Computed values

## beta-Ga2O3 [C2/m], Sn on Ga's site next to interstitial O, charge -1, on the O site with 3 Ga at 1.84 to 1.94 Å and the Ga site with 6 O at 1.94 to 2.07 Å, atom: Ga with 5 O at 1.86 to 1.96 Å, 2.0 Å from the defect
r²SCAN ΔSCF results
remark: such values missed their lab check, which had only other elements
Ga 2p core-level shift relative to the same site in the perfect crystal: -0.68 eV
ΔEB(Ga 2p) relative to the perfect-crystal Ga site average: -0.64 eV
initial-state Ga 2p binding-energy shift with respect to the corresponding site in the pristine crystal: -0.66 eV
ΔEB(Ga 2p) due to final-state effects (vs. the same site in the pristine host): -0.02 eV

## amorphous InGaZnO₄ with a low mass density of 4.75 g cm⁻³, Ga atom (neighbours O at 1.82, 1.83, 1.83 and 1.84 Å; nearest metal Zn at 2.73 Å), melt-quench model no. 3, without defects
HSE06 ΔSCF on r²SCAN geometries results
remark: not checked against measurements; a learned potential made the glass
Ga 2p BE shift vs. mean Ga BE of the defect-free film: -0.33 eV

## amorphous In-Ga-Zn oxide (In:Ga:Zn = 1:4:1), Ga atom (neighbours O at 1.80, 1.82, 1.83 and 1.94 Å; nearest metal Ga at 3.13 Å; 2.49 Å from the defect) at interstitial H (charge +1; as a hydroxyl; nearest metals Ga at 2.5 Å, Zn at 2.5 Å, In at 3.0 Å, Ga at 3.4 Å and In at 3.4 Å)
HSE06 ΔSCF on r²SCAN geometries results
remark: not checked against measurements; a learned potential made the glass; without the cell's charged background, about 0.2 eV higher per unit of positive charge
Ga 2p BE shift vs. mean Ga BE of the defect-free film: -0.07 eV